Compound  Space group  Case  Theory  Remark  Result
Zr2MoN3  C2/m  (100) surface, 11.4 Å film  DFT (PBEsol)  -  density of states within about 0.2 eV of the Fermi level 0.364 states/eV per atom
TaMoS4  Pmma, orthorhombic  isolated sheet, layer count 2  r2SCAN meta-GGA  -  density of states within about 0.2 eV of the Fermi level 0.409 states/eV per atom
Y3Cu(110)  P4/mmm, tetragonal  12.2 Å thick film  DFT-LDA  -  density of states within about 0.2 eV of the Fermi level 1.525 states/eV per atom
LaRhSn(10-10)  P-62m, hexagonal  19.3 Å thick film  r2SCAN+SOC  -  density of states within about 0.2 eV of the Fermi level 0.669 states/eV per atom
MoGeSi(110)  P4/mmm, tetragonal  9.2 Å thick film  DFT-LDA  -  density of states within about 0.2 eV of the Fermi level 0.522 states/eV per atom
AuSn  -  slab cut parallel to the (110) plane, about 15 Å thick, with nickel in place of the outermost gold  DFT (PBEsol)  -  density of states within about 0.2 eV of the Fermi level 0.530 states/eV per atom
Zn3In  Cmcm  (110) surface, 9.7 Å film  DFT-LDA  doubtful  density of states within about 0.2 eV of the Fermi level 0.361 states/eV per atom
SrPtGa3  I4mm, tetragonal  -  DFT (PBEsol)  -  density of states within about 0.2 eV of the Fermi level 0.424 states/eV per atom; shear modulus (Hill average) 32.31 GPa; Young's modulus (Hill average) 85.19 GPa; elastic constant C11 117.5 GPa; elastic constant C12 39.78 GPa; elastic constant C13 66.77 GPa
CoRhF6(11-20)  R-3, rhombohedral  9.9 Å thick film  DFT (PBEsol)  -  density of states within about 0.2 eV of the Fermi level 0.590 states/eV per atom; spin polarisation near the Fermi level -93.87 %; largest spin moment on one atom 2.759 μB
MgZr2In(100)  I4/mmm, tetragonal  6.5 Å thick film  HSE06 hybrid DFT  -  density of states within about 0.2 eV of the Fermi level 0.948 states/eV per atom
Y4Ir2Pd(10-11)  R-3m, rhombohedral  12.3 Å thick film  DFT-LDA  -  density of states within about 0.2 eV of the Fermi level 0.705 states/eV per atom
Ru2CoCuAl2  P4/mmm  (110) surface, 6.1 Å film  r2SCAN meta-GGA  doubtful  density of states within about 0.2 eV of the Fermi level 0.714 states/eV per atom
Mg4IrCu2(0001)  R-3m, rhombohedral  21.1 Å thick film  r2SCAN meta-GGA  -  density of states within about 0.2 eV of the Fermi level 0.484 states/eV per atom
Ti6Pb2O(10-10)  P-3m1, trigonal  5.1 Å thick film  HSE06 hybrid DFT  -  density of states within about 0.2 eV of the Fermi level 0.701 states/eV per atom
RuCuAl4(101)  P4/mmm, tetragonal  6.7 Å thick film  r2SCAN meta-GGA  doubtful: the k-mesh, or the interpolation on it, may be too coarse  density of states within about 0.2 eV of the Fermi level 0.491 states/eV per atom
Zr4RuRh(110)  P4/mmm, tetragonal  9.3 Å thick film  rMS-RPBEl  -  density of states within about 0.2 eV of the Fermi level 0.923 states/eV per atom